First-principles data

freestanding (101)-oriented Hf0.5Zr0.5O2 thin film 8 cation layers thick, cut from the ferroelectric orthorhombic Pca2_1 phase, polar axis c, Hf and Zr in alternate planes, with 1 × (O replaced by N on the positive face and H⁺ added on the negative face) per 37 Å² cell; r2SCAN+rVV10 (remark: not checked against measurements); diagonal component of the surface stress tensor along the 5.04 Å cell edge (tension positive): -0.32 N/m; magnitude of the surface stress fxy (x along the 5.04 Å cell edge): 0.33 N/m